According to PBEsol, Cu2Si in Immm has a B0 of 153 GPa.
According to PET-OMat-S (machine-learned potential), sodium beryllium arsenide (NaBe4As3) in R-3m has a B0 of 57 GPa.
According to PBEsol, Al1 Ga3 P3 Sb1 in P3m1 has a B0 of 73 GPa.
At the PBEsol level, yttrium gold phosphide (YAuP) in P-6m2 shows a B0 of 115 GPa.